{"compound": "mercury zinc selenide (HgZn2Se3)", "space_group": "#44", "method": "Stillinger-Weber (force field)", "remark": "without LO-TO splitting", "highest phonon wavenumber at q = 0 (without LO–TO splitting) [cm-1]": 324}